Calculated properties

| compound | symmetry | case | method | remark | equilibrium activation energy for diffusion by the vacancy mechanism, relative to its most stable site [eV] |
|---|---|---|---|---|---|
| titanium | P6₃/mmc | Ag dissolved | optB86b-vdW on r2SCAN geometries | the same calculation in r2SCAN missed its lab check on differences between solutes | 2.73 |
| Cu | Fm-3m | dissolved Li | PBEsol on r2SCAN geometries | the same calculation in r2SCAN missed its lab check on differences between solutes | 2.00 |
| iridium | Fm3̄m | W dissolved | RPBE on r2SCAN geometries | the same calculation in r2SCAN missed its lab check on differences between solutes | 4.45 |
| elemental rhodium | Fm3̄m | Cu dissolved | PBEsol on r2SCAN geometries | the same calculation in r2SCAN missed its lab check on differences between solutes | 3.95 |